DFT results

Calculations on the BiSnIn(112̄0) surface in P3m1 (film thickness 3.4 Å) with r2SCAN yield an average nearest-neighbor distance of 3.056 Å, a geometric slab thickness excluding atomic radii of 1.421 Å and a shortest interatomic distance of 2.986 Å.
With r2SCAN, we obtain for the (110) surface of MnP-type PdSi in Pnma (7.3 Å film) an average nearest-neighbor distance of 2.356 Å, a geometric slab thickness excluding atomic radii of 6.382 Å and a shortest interatomic distance of 2.282 Å.
With r2SCAN, we obtain for the Sn₃Pd₂RhYLa₂(010) surface in Amm2 (film thickness 6.5 Å) an average nearest-neighbor distance of 2.815 Å, a geometric slab thickness excluding atomic radii of 5.145 Å and a shortest interatomic distance of 2.711 Å.
Calculations on the (100) surface of AlB5N6 in C2 (7.9 Å film) with HSE06 yield an average nearest-neighbor distance of 1.539 Å, a geometric slab thickness excluding atomic radii of 6.870 Å and a shortest interatomic distance of 1.489 Å.
With HSE06, we obtain for the Au₂Rb₂SeTe(010) surface in Amm2 (film thickness 14.0 Å) an average nearest-neighbor distance of 2.817 Å, a geometric slab thickness excluding atomic radii of 11.66 Å and a shortest interatomic distance of 2.440 Å.
With r2SCAN, we obtain for the (001) surface of Cu2Al in I41/amd (5.6 Å film) an average nearest-neighbor distance of 2.526 Å, a geometric slab thickness excluding atomic radii of 3.555 Å and a shortest interatomic distance of 2.515 Å.
With r2SCAN, we obtain for the Cu₅YLa₄(110) surface in P4/mmm (film thickness 5.0 Å) an average nearest-neighbor distance of 2.791 Å, a geometric slab thickness excluding atomic radii of 2.889 Å and a shortest interatomic distance of 2.695 Å.
With r2SCAN, we obtain for the SrBa₃(001) surface in Cmcm (film thickness 10.3 Å) an average nearest-neighbor distance of 4.249 Å, a geometric slab thickness excluding atomic radii of 7.043 Å and a shortest interatomic distance of 4.203 Å.